compound & case & theory & remark & result \\
\hline
bis(1-dimethylamino-2-methyl-2-propoxo)tin adsorbed on α-cristobalite SiO2(101) with 4.9 single silanols per nm² & coverage 0.61 per nm², intact & rev-vdW-DF2//r2SCAN+rVV10 & the same calculation in r2SCAN+rVV10 missed its lab check; partly dissociated, with a bond stretched by over 18% & adsorption energy, defined as E(adsorbate/surface) − E(surface) − E(free adsorbate) -1.35 eV \\
HfI$_{4}$ adsorbed on the hydroxylated (0001) surface of α-Al$_{2}$O$_{3}$, with 15.3 bridging OH groups per nm² & coverage 0.73 × 10¹⁴ cm⁻², molecular state & ωB97M-V//r2SCAN+rVV10 & not checked against measurements & adsorption energy, defined as E(adsorbate/surface) − E(surface) − E(free adsorbate) -3.14 eV \\
CH$_{3}$NC(CH$_{3}$)NCH$_{2}$ on Ru(10$\bar{1}$1) & - & RPBE//rev-vdW-DF2 & the same calculation in rev-vdW-DF2 missed its lab check & energy of adsorption (negative = exothermic) -2.09 eV; ΔE$_{f}$ (vs. CH$_{4}$(g), NH$_{3}$(g), H$_{2}$(g)) 4.69 eV \\
HF adsorbed on Mo(110) precovered with 6.2 O per nm² & 1.12 nm² cell & rev-vdW-DF2 & this method missed its lab check on clean surfaces & energy of adsorption (negative = exothermic) -0.45 eV; change in E$_{ads}$ with respect to the pristine surface (positive = less strongly bound) -0.14 eV \\
acetone adsorbed on Si(100)-(2×1), with one H on each dimer atom & coverage 0.85 per nm², intact & ωB97M-V//r2SCAN+rVV10 & not checked against measurements; at best metastable, as a reacted form is lower in r2SCAN+rVV10 & adsorption energy, defined as E(adsorbate/surface) − E(surface) − E(free adsorbate) -0.45 eV \\
H2S adsorbed on amorphous HfO2 with 6.7 F per nm² & coverage 0.84 per nm², intact & RPA+rSE@PBEsol//r2SCAN+rVV10 & not checked against measurements; one small patch, and a learned potential made the glass; the surface is metastable, as it has a lower form & adsorption energy, defined as E(adsorbate/surface) − E(surface) − E(free adsorbate) -0.83 eV \\